Computed values

Task: estimate the PBEsol+D3(BJ) result for AgCuGeHgS₄ (I4̄).
Answer: ΔH_mix relative to Cu₂HgGeS₄ (I4̄2m) and Ag₂HgGeS₄ (I4̄2m) -1.000 meV per atom